| formula | symmetry | method | remark | result |
|---|---|---|---|---|
| ZrSi3C4 | Amm2, #38 | DFT-PBEsol | - | harmonic mean of the directional hole effective masses 1.251 m_e; modulus of rigidity (Hill average) 83.42 GPa; isotropic Young's modulus in the Voigt–Reuss–Hill (VRH) scheme 217.9 GPa; ν (Hill average) 0.306; polycrystalline P-wave velocity 8.694 km s⁻¹ |
| thallium yttrium telluride (TlYTe2) | R3m, #160 | BLYP | - | harmonic mean of the directional hole effective masses 0.290 m_e |
| CaBiO2I | Cmcm, #63 | MS1 | - | harmonic mean of the directional hole effective masses 1.497 m_e |
| lead cadmium selenide (PbCdSe2) | R3m, #160 | r2SCAN+rVV10 | - | harmonic mean of the directional hole effective masses 0.790 m_e |
| W2MoS5Te | Cm | GFN1-xTB (tight binding) | doubtful | harmonic mean of the directional hole effective masses 1.136 m_e |
| ZrSi2C3 | Pmm2 | DFT (r2SCAN) | - | harmonic mean of the directional hole effective masses 0.888 m_e |
| Sc2TiGeO7 | Cm | HLE17 | doubtful | harmonic mean of the directional hole effective masses 6.271 m_e |
| Al5As2Sb3 | R3m | DFT-PBEsol | - | harmonic mean of the directional hole effective masses 0.197 m_e; modulus of rigidity (Hill average) 32.00 GPa; isotropic Young's modulus in the Voigt–Reuss–Hill (VRH) scheme 81.31 GPa; elastic stiffness constant C11 106.4 GPa; elastic stiffness constant C12 36.81 GPa |
| Ba2AlIn3Se4Te4 | Pm, #6 | r2SCAN+D3(BJ)-ATM | - | harmonic mean of the directional hole effective masses 0.762 m_e; energy relative to the composition-weighted average of BaAl2Se2Te2 and BaIn2Se2Te2 in their Cccm forms 5.181 meV per atom |
| Li4Sn2Se3STe2 | P1, #1 | DFT (r2SCAN) | - | harmonic mean of the directional hole effective masses 0.699 m_e; modulus of rigidity (Hill average) 12.20 GPa; isotropic Young's modulus in the Voigt–Reuss–Hill (VRH) scheme 31.69 GPa; ν (Hill average) 0.298; polycrystalline P-wave velocity 3.261 km s⁻¹ |
| barium strontium zirconium oxide (Ba5SrZrO8) | Immm, #71 | DFT (r2SCAN) | doubtful | harmonic mean of the directional hole effective masses 0.998 m_e |
| cesium rubidium lutetium iodide (CsRb2LuI6) | R3, #146 | DFT (r2SCAN) | doubtful | harmonic mean of the directional hole effective masses 5.523 m_e |
| cesium lead indium chloride (CsPbInCl6) | P312, #149 | MS1 | doubtful | harmonic mean of the directional hole effective masses 9.048 m_e |
| SnGeSTe | Pmn21, #31 | r2SCAN+rVV10 | - | harmonic mean of the directional hole effective masses 0.218 m_e; highest Γ-point phonon frequency of the simulation cell 271.9 cm-1 |
| francium gold bromide (Fr4AuBr3) | Cmmm, #65 | MS0 | - | harmonic mean of the directional hole effective masses 1.735 m_e |
| strontium palladium oxide (SrPdO3) | P6322, #182 | r2SCAN+D3(BJ) | - | harmonic mean of the directional hole effective masses 2.576 m_e |
| CdPbSSe | P-6m2 | r2SCAN+rVV10 | - | harmonic mean of the directional hole effective masses 0.390 m_e |
| lithium beryllium tin selenide (Li2BeSnSe4) | I-4, #82 | DFT (r2SCAN) | - | harmonic mean of the directional hole effective masses 0.538 m_e |
| YGeTe3 | P-31m, #162 | LDA+U | - | harmonic mean of the directional hole effective masses 0.429 m_e |
| AgAlGeSe2S2 | C2, #5 | WC | doubtful | harmonic mean of the directional hole effective masses 0.344 m_e |
| Si5GeS12 | C2, #5 | DFT-PBEsol | doubtful | harmonic mean of the directional hole effective masses 2.033 m_e |
| beryllium cadmium sulfide (BeCd4S5) | I-4m2, #119 | DFT (r2SCAN) | - | harmonic mean of the directional hole effective masses 0.405 m_e |
| scandium indium aluminum nitride (Sc2InAlN4) | Pm, #6 | DFT-PBEsol | doubtful | harmonic mean of the directional hole effective masses 0.995 m_e |
| CaAlBiO | P63mc | mBJ | - | harmonic mean of the directional hole effective masses 0.260 m_e |